Calculated properties

crystal & system & method & remark & result \\
\hline
silanol-terminated SiO$_{2}$(101) in the α-cristobalite structure, α$_{OH}$ = 4.9 OH/nm² (single silanols only) & reaction O-AlMe2* + H2O → O-AlMe(OH)* + CH4 (co-reactant's ligand exchange; following O-H* + AlMe3 → O-AlMe2* + CH4; the grafted Al is bonded to one O and one OH of the surface), 1.63 nm² surface cell & rev-vdW-DF2//r2SCAN+rVV10 & r2SCAN+rVV10 missed its lab check on barriers & barrier height referenced to the adsorbed state 0.71 eV; transition state energy with respect to the isolated reactants -0.18 eV; reverse reaction barrier relative to the adsorbed product state 1.00 eV \\
H-covered Si(100)-(2×1) at 1 ML (one H per dimer atom) & reaction Si-H* + MgCp2 → Si-Mg(C5H5)* + CpH (ligand exchange on a hydrogen-ended surface), 1.18 nm² surface cell & ωB97M-V//r2SCAN+rVV10 & not checked against measurements & barrier height referenced to the adsorbed state 1.67 eV; transition state energy with respect to the isolated reactants 1.07 eV; reverse reaction barrier relative to the adsorbed product state 0.90 eV; energetic span δE, max(E$_{j}$ − E$_{i}$) with state j after state i, desorption included 1.67 eV \\